Simulation summary

compound	symmetry	theory	formation energy [eV per atom]
Ag2 Se1 Sn1 Te3 Zn1	#8	DFT (PBEsol)	-0.18
Br1 Ga1 Ge1	#63	HSEsol	-0.43
Ag3 Te2	#113	r2SCAN+rVV10	-0.04
SrLa3Te4	Cmmm	r2SCAN meta-GGA	-1.86
Ca6 Hf1 S8	#225	HSE06 hybrid DFT	-2.23
K1 Na1 O3 Ti1	#15	r2SCAN+rVV10	-2.71
SrCu9Zn2	I41/amd	DFT (PBEsol)	-0.05
N1 Sr2	#166	vdW-DF-cx	-0.68